First-principles data

cubic ordered Hf₀.₂₅Ti₀.₇₅NiSi (space group P-43m), neutral titanium vacancy defect, 24-atom cell, from the pure elements by MACE-MPA-0 (machine-learned potential) → E_form 3.33 eV
cubic SnNiNb (space group F-43m), neutral niobium vacancy defect, 24-atom cell by MS1 → density of states N(E) averaged over approximately EF ± 0.4 eV 0.644 states/eV per atom